Simulation summary

Q: What does r2SCAN meta-GGA give for ZrNiAg2 (P4/nmm)?
A: The cell volume per atom is 16.6 Å³/atom.